Simulation summary

Within r2SCAN+U+rVV10, Cu7Al2O10 [P-1] is found to have a formation energy of -1.41 eV per atom.
Within r2SCAN, HfTiNbSnB5 [P-6m2] is found to have a formation energy of -0.82 eV per atom.
Pt12In12Ge16H [P4/mmm] (NSP calculation) was studied in r2SCAN, where its formation energy equals -0.32 eV per atom.
Within r2SCAN, Ca3YbLu2Nb2O12 [P1] is found to have a formation energy of -3.40 eV per atom.
Within r2SCAN, V2W4O17 [P2/m] is found to have a formation energy of -2.28 eV per atom.
Within r2SCAN, LiFe2Ir4Ga [Pmm2] is found to have a formation energy of -0.22 eV per atom.
Within r2SCAN, ScGeO [P4/nmm] is found to have a formation energy of -2.25 eV per atom.
Within r2SCAN, Nb2Mn2FeSi [C2/m] is found to have a formation energy of -0.35 eV per atom.
V3(PO4)2 [Cmc21] was studied in r2SCAN+U, where its formation energy equals -2.41 eV per atom.
Within r2SCAN, Sc2N [I4/m] is found to have a formation energy of -1.24 eV per atom.
Within r2SCAN, RhVO4 [P-421m] is found to have a formation energy of -1.85 eV per atom.
Within r2SCAN, Cs20ReAs3S16F8 [Amm2] is found to have a formation energy of -1.62 eV per atom.
Within r2SCAN+U, KFe4Si3O12 [P-1] is found to have a formation energy of -2.36 eV per atom.
Sn3WTeSe4 [Pc] was studied in HSE06+D3, where its formation energy equals -0.46 eV per atom.
Within r2SCAN, YNbC2 [Pnma] is found to have a formation energy of -0.53 eV per atom.
Ni2SiAs [P21/m] was studied in r2SCAN, where its formation energy equals -0.34 eV per atom.
MnTi7O16 [Pmm2] was studied in r2SCAN, where its formation energy equals -3.15 eV per atom.
Within r2SCAN+rVV10, SrCu2SnSe4 [Ama2] is found to have a formation energy of -0.83 eV per atom.
Zn4(SH)S3Cl [Pmn21] was studied in HSE06+D3, where its formation energy equals -0.90 eV per atom.
Within r2SCAN, CaSiP2 [I-42d] is found to have a formation energy of -0.79 eV per atom.
Within r2SCAN+rVV10, GaC2H6TeI [P1] is found to have a formation energy of -0.28 eV per atom.
Within vdW-DF-cx, Rb2Na12Sr3Te10 [R-3m] is found to have a formation energy of -1.09 eV per atom.
LiCuZnTe2 [P-4m2] was studied in HSE06, where its formation energy equals -0.59 eV per atom.
Cr3Te2Se2 [C2/m] was studied in r2SCAN, where its formation energy equals -0.65 eV per atom.